First-principles data

α-quartz O2Si [No. 154], C_O defect, energetically preferred configuration in each charge state
functional: r2SCAN
remark: the supercell may bias an open shell's anisotropy; not checked against measurements
change in formation energy per unit tensile biaxial strain in the (001) plane for charge state -1 with the Fermi level at the valence band maximum: -51 meV/%
lowest slope of formation energy vs. tensile strain among defect orientations, uniaxial stress along [100], charge -1, Fermi level at the valence band maximum: -42 meV/%
upper limit over orientations of the formation energy vs. tensile strain slope, uniaxial stress along [100], charge -1, Fermi energy at the valence band edge: -6 meV/%

corundum (Al2O3), Cu_i defect, energetically preferred configuration in each charge state
functional: HSE06
remark: the supercell may bias an open shell's anisotropy; not checked against measurements
change in formation energy per unit tensile biaxial strain in the (001) plane for charge state +2 with the Fermi level at the valence band maximum: 16 meV/%
lowest slope of formation energy vs. tensile strain among defect orientations, uniaxial stress along [100], charge +2, Fermi level at the valence band maximum: -22 meV/%
upper limit over orientations of the formation energy vs. tensile strain slope, uniaxial stress along [100], charge +2, Fermi energy at the valence band edge: 24 meV/%

beta-N4Si3, Al_Si–O_i, energetically preferred configuration in each charge state
functional: HSE06
remark: the supercell may bias an open shell's anisotropy; not checked against measurements
rate of change of formation energy with (001) in-plane biaxial tensile strain at charge 0: -152 meV/%
dE_f/dε for uniaxial stress ∥ [100] (ε > 0 in tension, q = 0, min. over orientations): -46 meV/%
strain derivative of the defect formation energy for uniaxial stress along [100] (tensile strain positive), charge state 0, maximum over defect orientations: -38 meV/%

bixbyite In2O3 [No. 206], Cr_In defect, energetically preferred configuration in each charge state
functional: DD-r2SCAN
remark: the supercell may bias an open shell's anisotropy; not checked against measurements
rate of change of formation energy with (001) in-plane biaxial tensile strain at charge 0: 92 meV/%
dE_f/dε for uniaxial stress ∥ [110] (ε > 0 in tension, q = 0, min. over orientations): 26 meV/%
strain derivative of the defect formation energy for uniaxial stress along [110] (tensile strain positive), charge state 0, maximum over defect orientations: 37 meV/%

MgO, Pt_Mg defect, energetically preferred configuration in each charge state
functional: DD-r2SCAN
remark: the supercell may bias an open shell's anisotropy; not checked against measurements
rate of change of formation energy with (001) in-plane biaxial tensile strain at charge 0: -119 meV/%
∂E_form/∂ε for [110] uniaxial loading with free lateral relaxation, tensile strain positive, charge 0: -56 meV/%

beta-Ga2O3 [C2/m], Na on Ga's site, in its lowest form at each charge
functional: HSE06
remark: the supercell may bias an open shell's anisotropy; not checked against measurements
change in formation energy per unit tensile biaxial strain in the (001) plane for charge state -1 with the Fermi level at the valence band maximum: -162 meV/%
first derivative of the defect formation energy with respect to tensile strain, [100] uniaxial stress, q = -1, Fermi level pinned at the top of the valence band: -38 meV/%

GaInO4Zn [No. 10], N_O–V_In, cation-ordered structure, lowest-energy configuration for each charge state
functional: HSE06
remark: the supercell may bias an open shell's anisotropy; not checked against measurements
rate of change of formation energy with (001) in-plane biaxial tensile strain at charge 0: 98 meV/%
∂E_form/∂ε for [100] uniaxial loading with free lateral relaxation, tensile strain positive, charge 0: 12 meV/%

monoclinic O2Zr, Ta_Zr defect, energetically preferred configuration in each charge state
functional: HSE06
remark: the supercell may bias an open shell's anisotropy; not checked against measurements
rate of change of formation energy with (001) in-plane biaxial tensile strain at charge 0: 54 meV/%
∂E_form/∂ε for [100] uniaxial loading with free lateral relaxation, tensile strain positive, charge 0: 12 meV/%

m-HfO2, N_O–Ti_Hf, energetically preferred configuration in each charge state
functional: r2SCAN
remark: the supercell may bias an open shell's anisotropy; not checked against measurements
change in formation energy per unit tensile biaxial strain in the (001) plane for charge state +2 with the Fermi level at the valence band maximum: 86 meV/%
first derivative of the defect formation energy with respect to tensile strain, [100] uniaxial stress, q = +2, Fermi level pinned at the top of the valence band: 52 meV/%

hexagonal La2O3 [No. 164], V_O–H_i, energetically preferred configuration in each charge state
functional: r2SCAN
remark: the spin is unsure; the supercell may bias an open shell's anisotropy; not checked against measurements
change in formation energy per unit tensile biaxial strain in the (001) plane for charge state -2 with the Fermi level at the valence band maximum: -147 meV/%
first derivative of the defect formation energy with respect to tensile strain, [100] uniaxial stress, q = -2, Fermi level pinned at the top of the valence band: -28 meV/%

bixbyite O3Sc2, N_O defect, energetically preferred configuration in each charge state
functional: r2SCAN
remark: the supercell may bias an open shell's anisotropy; not checked against measurements
lowest (most negative or least positive) strain derivative of the formation energy among defect orientations, (001) biaxial tension, q = 0: -43 meV/%
largest (most positive or least negative) strain derivative of the formation energy among defect orientations, (001) biaxial tension, q = 0: -4 meV/%
dE_f/dε for uniaxial stress ∥ [110] (ε > 0 in tension, q = 0, min. over orientations): -27 meV/%
strain derivative of the defect formation energy for uniaxial stress along [110] (tensile strain positive), charge state 0, maximum over defect orientations: 2 meV/%

ordered Hf0.5Zr0.5O2 [No. 7], C_O defect, ordered alloy, ground-state structure in each charge state
functional: DD-r2SCAN
remark: the supercell may bias an open shell's anisotropy; not checked against measurements
change in formation energy per unit tensile biaxial strain in the (001) plane for charge state +3 with the Fermi level at the valence band maximum: -116 meV/%
first derivative of the defect formation energy with respect to tensile strain, [100] uniaxial stress, q = +3, Fermi level pinned at the top of the valence band: -37 meV/%